Simulation summary

Compound & Space group & System & Method & Remark & Result \\
\hline
Sn3H & - & nanosheet, with F for the outermost H & DFT-HSE06 & - & work function 7.39 eV \\
ordered In0.5Ga0.5Se0.5Te0.5 & P3m1 & nanosheet, 1 layer & DFT-r2SCAN & doubtful: it includes the strain energy of another functional's geometry & energy of formation -0.55 eV/atom \\
ZnNi3O4 & R-3m & lithium substituting for nickel (Li_Ni), 1 in 12 & DFT-r2SCAN & - & net spin moment of the cell 1.079 μB; largest spin moment on one atom 1.597 μB \\
MgReN2 & P63/mmc & - & DFT-r2SCAN & - & lattice constant a 2.899 Å; lattice constant c 10.73 Å; density 10.14 g/cm³; mean distance to the nearest neighbour 2.140 Å; shortest distance between two atoms 2.136 Å \\
AuAg9InSn & P4mm & neutral antisite gold on the silver sublattice (Au_Ag) (next to 8 Ag, 2 Au and 2 Sn), 24-atom cell, from the pure elements & DFT-PBEsol & - & defect formation energy -0.12 eV \\
R8 Si & R-3 & (10-10) surface, 3.4 Å film, hydrogen-capped & DFT-r2SCAN & - & ionization energy 5.61 eV \\
NbCd3 & Pm-3m & - & DFT-PBE & - & density of states within about 0.2 eV of the Fermi level 0.419 states/eV per atom; mean Fermi velocity 4.808 10⁵ m/s \\
B2 ruthenium aluminide & Pm-3m & (110) facet, 8.5 Å film & DFT-r2SCAN & doubtful: it includes the strain energy of another functional's geometry & surface energy 2.44 J/m2 \\
trirutile cobalt antimonate & - & (100) facet, 4.7 Å film & SevenNet-l3i5 (machine-learned potential) & - & surface energy 1.01 J/m2 \\
W2Ag & P-3m1 & (11-20) facet, 6.9 Å film & DFT (LDA) & - & work function 4.92 eV \\
MoSi2-type Hf2Cu & I4/mmm & (110) surface, 8.8 Å film & DFT (LDA) & - & mean distance to the nearest neighbour 2.666 Å; distance between the film's outermost nuclei 6.453 Å; shortest distance between two atoms 2.653 Å \\
ordered InAl0.5Ga0.5O3 & R3 & lead substituting for aluminum (Pb_Al), 1 in 4 & PBE+D3(BJ) & - & computed widest gap near the Fermi level 0.894 eV; computed gap between filled and empty levels 0.000 eV \\
CaHCl (calcium hydride chloride) & P6_3/mmc & (11-20) facet, 3.8 Å film & DFT-PBE & - & ionization energy 5.60 eV \\
ordered Cs0.5Rb0.5Sn2Cl2.5Br2.5 & P1 & - & PET-OMat-S (machine-learned potential) & - & transverse speed of sound in a polycrystal 1.051 km/s; elastic Debye temperature 105.7 K \\
IrCo2Ag & Pmmm & (110) facet, 6.4 Å film & SevenNet-l3i5 (machine-learned potential) & - & surface energy 1.91 J/m2 \\
ordered Sc0.375In0.375Al0.125Ga0.125N & Cm & - & PET-OMAD-S (machine-learned potential) & - & shear modulus (Hill average) 109.3 GPa; Young's modulus (Hill average) 277.0 GPa; highest zone-centre vibration of the computed cell 637.8 cm⁻¹; Poisson's ratio (Hill average) 0.267; longitudinal speed of sound in a polycrystal 7.317 km/s; transverse speed of sound in a polycrystal 4.123 km/s \\